Computed values

O at the Σ3 (112)[1-10] twin (coherent, symmetric tilt) in bcc W (at interstitial sites, 2.71 atoms nm⁻² of solute) was studied in LAK + Landauer transport (remark: the same calculation in r2SCAN missed its lab check on pure metals' clean boundaries; may not be converged), where its solute-induced increase in specific grain boundary resistance equals 0.2 fΩ m², its resistance–area product (RA) equals 1.30 fΩ m², its average reflection probability R equals 48.8 % and its area-normalized Landauer conductance equals 0.3742 ×10¹⁵ S/m².
C interstitial at the asymmetric Σ27 (1 -4 1)/(-11 -4 5) grain boundary in fcc Ir (35.4° misorientation) (stability rank 105 (of 148 sites, from the most stable down) by ML interatomic potential, 1.06 solute atoms per nm² of area) was studied in PBEsol + spin-orbit coupling + Landauer transport (remark: the same calculation in r2SCAN missed its lab check on pure metals' clean boundaries), where its solute-induced increase in specific grain boundary resistance equals 0.057 fΩ m², its resistance–area product (RA) equals 0.706 fΩ m², its R̄ (incident from (1 -4 1) grain) equals 57.8 %, its R̄ (incident from (-11 -4 5) grain) equals 57.5 % and its area-normalized Landauer conductance equals 0.8174 ×10¹⁵ S/m².